Calculated properties

Compound	Space group	Functional	Result
TaBaS3	Pnma	DFT-r2SCAN	Fermi-level density of states 0.29 per eV per atom
WAlO4	P2_1/c	r2SCAN+U	elastic constant C44 168 GPa; elastic constant C55 124 GPa; elastic constant C66 185 GPa; elastic constant C15 61.2 GPa; elastic constant C25 -21.6 GPa; elastic constant C35 21.8 GPa